Calculations on Ti₆AgAu (space group Pm3̄) with DFT-r2SCAN yield a ΔEf of -0.2 eV atom⁻¹.
Calculations on Mg₂Sc₂Zr (space group I4/mmm) with DFT-HSE06 yield a ΔEf of -0.1 eV atom⁻¹.
Calculations on Zn₂Ga₂Sn₂Sb₅As (space group C2) with PET-OMat-S (machine-learned potential) yield a ΔEf of -0.1 eV atom⁻¹.
Calculations on Ca₄PAsI₂ (space group P2/m) with DFT (LDA) yield a ΔEf of -1.6 eV atom⁻¹.